DFT results

hexagonal Ni$_3$AuSn$_2$ (space group No. 194)
functional: vdW-DF2
mean density of states in a window of roughly ±0.4 eV centred on E$_F$: 0.532 states/eV per atom

Sc4CSeS2 (space group Fmmm)
functional: v2-sregTM
mean density of states in a window of roughly ±0.4 eV centred on E$_F$: 0.368 states/eV per atom

monoclinic NbVIr$_{10}$ (space group No. 12), using the ZrNbIr$_{10}$ cell parameters
functional: DFT (LDA)
mean density of states in a window of roughly ±0.4 eV centred on E$_F$: 0.783 states/eV per atom

1T'-MoTe$_2$, P = 0.5 GPa
functional: r2SCAN+D3(BJ)
mean density of states in a window of roughly ±0.4 eV centred on E$_F$: 0.319 states/eV per atom

IrCo3Ni (space group Imm2), -2% biaxial strain in the (010) plane
functional: DFT (r2SCAN)
mean density of states in a window of roughly ±0.4 eV centred on E$_F$: 1.041 states/eV per atom
highest spin moment of any atom: 2.012 μB
strain energy per atom: 5.406 meV/atom
average in-plane stress (σ$_{xx}$ + σ$_{yy}$)/2 (tensile > 0): -3.787 GPa

trigonal NbMn$_8$Ni$_3$ (space group No. 156)
functional: vdW-DF-C09
mean density of states in a window of roughly ±0.4 eV centred on E$_F$: 1.391 states/eV per atom
highest spin moment of any atom: 0.009 μB

tetragonal LaZn$_2$Si$_2$N (space group No. 123)
functional: DFT-PBEsol
mean density of states in a window of roughly ±0.4 eV centred on E$_F$: 0.422 states/eV per atom

monoclinic CuGa$_2$Te$_4$ (space group No. 5)
functional: DFT-PBEsol
mean density of states in a window of roughly ±0.4 eV centred on E$_F$: 0.480 states/eV per atom
total energy with respect to the I$\bar{4}$2m-ordered phase: -4.684 meV/atom

tetragonal Pd$_2$Ni (space group No. 139), ferromagnetic (110) planes stacked antiferromagnetically
functional: DFT (r2SCAN)
mean density of states in a window of roughly ±0.4 eV centred on E$_F$: 1.133 states/eV per atom
highest spin moment of any atom: 1.023 μB
relative energy E$_{rel}$ (FM-initialized state taken as zero): 96.36 meV per Ni atom

monoclinic HfTaTeSSe$_2$ (space group No. 6), -1.2% biaxial strain parallel to (001)
functional: r2SCAN+rVV10+SOC
mean density of states in a window of roughly ±0.4 eV centred on E$_F$: 0.419 states/eV per atom

HoPo (space group I4/mmm), +1% biaxial strain in the (001) plane
functional: hybrid DFT (HSE06)
remark: doubtful: the cells may be in different spin or electronic states, so their differences needn't come from the stated change
mean density of states in a window of roughly ±0.4 eV centred on E$_F$: 1.077 states/eV per atom
highest spin moment of any atom: 3.089 μB

rhombohedral Mn$_4$SnSe$_8$ (space group No. 166), ferromagnetically ordered
functional: rMS-RPBEl
mean density of states in a window of roughly ±0.4 eV centred on E$_F$: 0.346 states/eV per atom
spin polarization P close to the Fermi level: 88.21 %
highest spin moment of any atom: 4.061 μB

tetragonal YCo$_2$Si$_2$ (space group No. 139)
functional: DFT (LDA)
mean density of states in a window of roughly ±0.4 eV centred on E$_F$: 0.623 states/eV per atom

trigonal TaWSSe$_3$ (space group No. 164)
functional: HSE06+D3(BJ)
mean density of states in a window of roughly ±0.4 eV centred on E$_F$: 0.271 states/eV per atom
G$_{VRH}$: 43.48 GPa
VRH Young's modulus: 107.7 GPa
elastic tensor component C$_{11}$: 211.1 GPa
elastic tensor component C$_{12}$: 61.40 GPa
elastic tensor component C$_{13}$: 12.18 GPa

cubic NiPt$_3$Si$_8$ (space group No. 221)
functional: BLYP
mean density of states in a window of roughly ±0.4 eV centred on E$_F$: 0.306 states/eV per atom

Au3Ag2Zn (space group Cmmm)
functional: optPBE-vdW
mean density of states in a window of roughly ±0.4 eV centred on E$_F$: 0.275 states/eV per atom

trigonal V$_6$AlSn (space group No. 147)
functional: hybrid DFT (HSE06)
mean density of states in a window of roughly ±0.4 eV centred on E$_F$: 0.867 states/eV per atom

tetragonal UPb$_3$ (space group No. 123)
functional: PBEsol+SOC
mean density of states in a window of roughly ±0.4 eV centred on E$_F$: 1.543 states/eV per atom
highest spin moment of any atom: 1.875 μB
maximum magnitude of the site-projected orbital moment: 2.959 μB
expt.: UPb3 (AuCu3 type, Pm-3m): ordered moment 1.7 μB (for U, neutron diffraction or Mössbauer)

tetragonal Ni$_2$AuCuIn$_8$ (space group No. 89), strained +2.25% in shear between [001] and [110]
functional: DFT-PBEsol
mean density of states in a window of roughly ±0.4 eV centred on E$_F$: 0.421 states/eV per atom
strain energy per atom: 0.561 meV/atom
shear stress component: 0.398 GPa

NpCu4Al8 (space group I4/mmm), +4.5% biaxial strain in the (001) plane
functional: PBEsol+SOC
remark: doubtful
mean density of states in a window of roughly ±0.4 eV centred on E$_F$: 0.794 states/eV per atom
highest spin moment of any atom: 0.002 μB

Mn3AuN (space group P-4m2)
functional: DFT (r2SCAN)
remark: doubtful: the average over energy may be far from the value at the Fermi level itself, and can even change the other way
mean density of states in a window of roughly ±0.4 eV centred on E$_F$: 0.497 states/eV per atom

monoclinic W$_2$Pt$_2$AlCu (space group No. 11), (001) plane strained biaxially by -3%, remaining dimensions unchanged
functional: DFT (r2SCAN)
mean density of states in a window of roughly ±0.4 eV centred on E$_F$: 0.451 states/eV per atom
strain energy per atom: 49.73 meV/atom
average in-plane stress (σ$_{xx}$ + σ$_{yy}$)/2 (tensile > 0): -19.67 GPa

tetragonal Pd$_9$Ni$_2$Au (space group No. 123), P = 9 GPa
functional: mBEEF
mean density of states in a window of roughly ±0.4 eV centred on E$_F$: 1.055 states/eV per atom
spin polarization P close to the Fermi level: -41.55 %
highest spin moment of any atom: 1.060 μB

PtMoO4 (space group P2/c)
functional: optB88-vdW
mean density of states in a window of roughly ±0.4 eV centred on E$_F$: 0.411 states/eV per atom